DFT results

* ScCoAl5 (P4/mmm, no. 123), at 300 K: r2SCAN meta-GGA median mean free path of heat carriers 30 nm, median phonon group velocity (heat-carrying modes) 4.2 km/s, median relaxation time τ of the heat carriers 7.1 ps
* Ba2Zn2As3 (C2/m, no. 12), at 300 K: r2SCAN+rVV10 median mean free path of heat carriers 28 nm, median phonon group velocity (heat-carrying modes) 2.1 km/s, median relaxation time τ of the heat carriers 14 ps
* Sr3MgPtO6 (R-3c, no. 167), at 300 K: r2SCAN meta-GGA median mean free path of heat carriers 28 nm, median phonon group velocity (heat-carrying modes) 3.0 km/s, median relaxation time τ of the heat carriers 7.2 ps
* Cu3MnSe2S2 (C2, no. 5), at 300 K: r2SCAN meta-GGA median mean free path of heat carriers 55 nm, median phonon group velocity (heat-carrying modes) 2.0 km/s, median relaxation time τ of the heat carriers 25 ps